DFT results

bare (001)-oriented C54 TiSi2 compared to amorphous SiO2 having 4.1 OH sites per square nanometer, initial uptake of HfCl4 after the inhibitor butanethiol (100 Pa; a full layer wherever it stays), at 10 Pa precursor by transition-state theory on r2SCAN+rVV10 (no better than guessing on published processes) (remark: this method missed its lab check on sticking probabilities; first steps on ideal surfaces, not a film's selectivity; one patch of a glass that a learned potential made; the limits are for a further step that takes 1 s or no time; the slab has a lower form; this approach missed its lab check on selectivity; uptake on TiSi2(001) is rough) → lower-bound estimate of the decadic logarithm of the uptake-rate ratio of TiSi2(001) to SiO2 at 150 °C -31.6, lower-bound estimate of the decadic logarithm of the uptake-rate ratio of TiSi2(001) to SiO2 at 250 °C -28.9, lower-bound estimate of the decadic logarithm of the uptake-rate ratio of TiSi2(001) to SiO2 at 350 °C -27.1, log10(r_TiSi2(001)/r_SiO2) upper bound (150 °C) -27.8, log10(r_TiSi2(001)/r_SiO2) upper bound (250 °C) -23.4, log10(r_TiSi2(001)/r_SiO2) upper bound (350 °C) -20.3